Q: What does MACE-MPA-0 (machine-learned potential) give for cubic TaBiSn2O6 in Fm-3m (remark: without LO-TO splitting)?
A: The maximum zone-center phonon frequency (no LO-TO splitting) is 798 1/cm.